According to PBEsol + Landauer transport, interstitial C at the (110) twin boundary in MnP-type NiSi (2.94 solute atoms per nm²) (remark: the same calculation in r2SCAN missed its lab check on pure metals' clean boundaries) has a specific resistance added to the clean boundary's of 1.13 fΩ m², a specific resistance of 2.27 fΩ m², a mean electron reflection probability of 58.3 % and a Landauer conductance per area of 0.2568 ×10¹⁵ S/m².
At the PBEsol + Landauer transport level, Si impurity at the hcp Ru (11-24)[1-100] symmetric tilt GB (interstitially segregated, 1.55 solute atoms per square nanometre) (remark: the same calculation in r2SCAN missed its lab check on pure metals' clean boundaries; may not be converged) shows a specific resistance added to the clean boundary's of -0.060 fΩ m², a specific resistance of 0.681 fΩ m², a mean electron reflection probability of 54.4 % and a Landauer conductance per area of 0.7987 ×10¹⁵ S/m².
At the r2SCAN + Landauer transport level, substitutional Cl on Ru sites at the Σ3 (111)[1-10] STGB in CsCl-structured RuAl (solute concentration per unit boundary area: 6.49 nm⁻²) (remark: this method missed its lab check on pure metals' clean boundaries; the solute changed the boundary's structure; may not be converged) shows a specific resistance added to the clean boundary's of 2.21 fΩ m², a specific resistance of 3.72 fΩ m², a mean electron reflection probability of 83.8 % and a Landauer conductance per area of 0.2255 ×10¹⁵ S/m².
According to LAK + Landauer transport, asymmetric high-angle Σ27 GB in fcc Rh (35.4°) with (1 -4 1) and (-11 -4 5) terminating planes and interstitial C (stability rank 3 (of 129 sites, from the most stable down) by ML interatomic potential, 1.09 solute atoms per nm² of area) (remark: the same calculation in r2SCAN missed its lab check on pure metals' clean boundaries) has a specific resistance added to the clean boundary's of 0.022 fΩ m², a specific resistance of 0.454 fΩ m², a mean electron reflection probability (incident from the (1 -4 1) grain) of 52.2 %, a mean electron reflection probability (incident from the (-11 -4 5) grain) of 51.7 % and a Landauer conductance per area of 1.144 ×10¹⁵ S/m².
At the LAK + Landauer transport level, P substituting for Al at the Σ5 (310)[001] symmetric tilt grain boundary in L12 Al3Sc (0.95 solute atoms per nm²) (remark: the same calculation in r2SCAN missed its lab check on pure metals' clean boundaries; may not be converged) shows a specific resistance added to the clean boundary's of 0.23 fΩ m², a specific resistance of 2.04 fΩ m², a mean electron reflection probability of 54.0 % and a Landauer conductance per area of 0.2653 ×10¹⁵ S/m².
According to PBEsol + Landauer transport, Ti at the [1-10]-tilt Σ3 (111) symmetric grain boundary in bcc Mo (replacing Mo, 2.91 solute atoms per nm²) (remark: the same calculation in r2SCAN missed its lab check on pure metals' clean boundaries; the solute hardly binds there; the solute's site lies off the boundary plane; may not be converged) has a specific resistance added to the clean boundary's of 0.006 fΩ m², a specific resistance of 0.779 fΩ m², a mean electron reflection probability of 49.4 % and a Landauer conductance per area of 0.6341 ×10¹⁵ S/m².
At the PBEsol + Landauer transport level, substitutional Co on Ni sites at the Σ3 (112)[1-10] STGB in CsCl-structured NiAl (solute concentration per unit boundary area: 2.49 nm⁻²) (remark: the same calculation in r2SCAN missed its lab check on pure metals' clean boundaries; the solute hardly binds there; the solute's site lies off the boundary plane; what a magnetic solute adds depends strongly on the functional; the functionals differ on the solute's moment; may not be converged; its magnetic state is unsure) shows a specific resistance added to the clean boundary's of 0.074 fΩ m², a specific resistance of 0.355 fΩ m², a mean electron reflection probability of 27.1 % and a Landauer conductance per area of 0.7652 ×10¹⁵ S/m².
At the LAK + Landauer transport level, the F-decorated asymmetric Σ75 (3 -4 0)/(2 -11 10) grain boundary (52.2°) in bcc W (lowest-energy configuration from the search, coverage 2.66 nm⁻²) (remark: the same calculation in r2SCAN missed its lab check on pure metals' clean boundaries; the solute changed the boundary's structure) shows a specific resistance added to the clean boundary's of 0.020 fΩ m², a specific resistance of 2.02 fΩ m², a mean electron reflection probability (incident from the (3 -4 0) grain) of 59.0 %, a mean electron reflection probability (incident from the (2 -11 10) grain) of 58.8 % and a Landauer conductance per area of 0.2913 ×10¹⁵ S/m².
At the PBEsol + Landauer transport level, Ni occupying Si sites at the (011) twin plane in C54 TiSi<sub>2</sub> (3.53 nm⁻² solute, setting a < b < c) (remark: the same calculation in r2SCAN missed its lab check on pure metals' clean boundaries; may not be converged) shows a specific resistance added to the clean boundary's of 1.13 fΩ m², a specific resistance of 1.91 fΩ m², a mean electron reflection probability of 53.9 % and a Landauer conductance per area of 0.2815 ×10¹⁵ S/m².
According to LDA + Landauer transport, the Mn-containing symmetric tilt CSL boundary Σ13 (431)[-111] in fcc-Cu (replacing Cu, 3.07 solute atoms per nm²) (remark: the same calculation in r2SCAN missed its lab check on pure metals' clean boundaries; the functionals differ widely on the added resistance; what a magnetic solute adds depends strongly on the functional; may not be converged) has a specific resistance added to the clean boundary's of 0.097 fΩ m², a specific resistance of 0.234 fΩ m², a mean electron reflection probability of 21.4 % and a Landauer conductance per area of 0.9115 ×10¹⁵ S/m².
At the PBEsol + Landauer transport level, aluminum at a Σ3 (112)[1-10] symmetrical tilt grain boundary in face-centered cubic iridium (replacing Ir, 1.38 solute atoms per nm²) (remark: the same calculation in r2SCAN missed its lab check on pure metals' clean boundaries; may not be converged) shows a specific resistance added to the clean boundary's of 0.074 fΩ m², a specific resistance of 0.637 fΩ m², a mean electron reflection probability of 56.2 % and a Landauer conductance per area of 0.8819 ×10¹⁵ S/m².
At the LAK + Landauer transport level, interstitial O at the Σ3 (112)[1-10] symmetric tilt grain boundary in fluorite CoSi2 (solute concentration per unit boundary area: 0.96 nm⁻²) (remark: the same calculation in r2SCAN missed its lab check on pure metals' clean boundaries; may not be converged) shows a specific resistance added to the clean boundary's of 0.21 fΩ m², a specific resistance of 2.02 fΩ m², a mean electron reflection probability of 61.9 % and a Landauer conductance per area of 0.3069 ×10¹⁵ S/m².
At the PBEsol + Landauer transport level, interstitial N at the (112)[1-10] symmetric tilt grain boundary in C11b MoSi2 (solute concentration per unit boundary area: 4.89 nm⁻²) (remark: the same calculation in r2SCAN missed its lab check on pure metals' clean boundaries; the solute changed the boundary's structure; may not be converged; sensitive to the cell, as the crystal has few channels) shows a specific resistance added to the clean boundary's of 62.2 fΩ m², a specific resistance of 75.9 fΩ m², a mean electron reflection probability of 91.6 % and a Landauer conductance per area of 0.01207 ×10¹⁵ S/m².